rev-vdW-DF2 predicts that the reaction HCOOH* → HCO* + OH* on Rh(111) precovered with 3.0 PF3 per nm² (1.01 nm² cell) (remark: the barrier may be too high, as the path starts above the reactants' lowest state) has a transition-state C–O bond length for the bond being broken of 2.06 angstrom, a magnitude of the imaginary frequency at the transition state in the rigid-slab approximation of 236 cm-1, a transition-state net Bader charge of the adsorbate of -0.55 e and a ZPE correction to the forward barrier of -0.06 eV.